DFT results

With HSE06, we obtain for interstitial H near the interface of SiO2 on Si(110) (4.4 Å into the amorphous SiO2 from interface 1, bonded to 1 O at charge +1, bonded to 1 Si at charge -1) (remark: one site in one model; its rebonding leaves an atom further out short of a bond; its depth differs with its charge; this method missed its lab check) a (+1/-1) charge transition level above the Si VBM of 0.58 eV, an E_CBM(Si) − ε(+1/-1) of 0.54 eV, a (+1/-1) charge transition level above the a-SiO2 VBM of 4.12 eV and a (+1/-1) charge transition level below the CBM of amorphous SiO2 of 3.35 eV.
With r2SCAN, we obtain for an O vacancy with added H and Cl near the interface of Si4O5N2 on Si(001) (0.3 Å into the amorphous Si4O5N2 from interface 1) (remark: one site in one model; one charge is only metastable; its depth differs with its charge; the same calculation in HSE06 missed its lab check) a (+1/0) charge transition level above the Si VBM of -1.36 eV.
With HSE06, we obtain for an O vacancy with added 2 H near the interface of La-doped HfO2/SiO2 on Si(001) (0.2 Å into the amorphous HfO2 from interface 2, the first interface of SiO2 with HfO2) (remark: one site in one model; this method missed its lab check) a (+2/0) charge transition level above the Si VBM of 0.96 eV.
Calculations on a Si vacancy near the interface of Si2N2O on Si(001) (3.5 Å into the Si from interface 1) with HSE06 (remark: one site in one model; one charge is only metastable; this method missed its lab check) yield a (-2/-3) charge transition level above the Si VBM of 1.53 eV.
With HISS, we obtain for a V_O+NH defect near the interface of a HfO2 layer on Si(001) (0.3 Å into the amorphous HfO2 from interface 1, the upper (001) face of Si against HfO2) (remark: one site in one model; the passivant doesn't stay bonded at the defect; includes a wider rearrangement of the stack; its depth differs with its charge; the same calculation in HSE06 missed its lab check) a (+2/0) charge transition level above the Si VBM of 1.23 eV.
With r2SCAN, we obtain for a Si vacancy near the interface of Si3N4 on Si(111) (1.7 Å into the Si from interface 1, at a site bonded to 4 Si) (remark: one site in one model; one charge is only metastable; the same calculation in HSE06 missed its lab check) a (-1/-2) charge transition level above the Si VBM of 0.94 eV.
With HISS, we obtain for interstitial H near the interfaces of the ZrO2/SiO2/Si(001) structure (2.4 Å into the amorphous ZrO2 from interface 2, the first interface of SiO2 with ZrO2, bonded to 1 O at charge +1, bonded to 2 Zr at charge -1) (remark: one site in one model; a metastable level in HSE06; the H stays a proton, with its electrons on the stack's own atoms; the same calculation in HSE06 missed its lab check) a (0/-1) charge transition level above the Si VBM of 0.33 eV.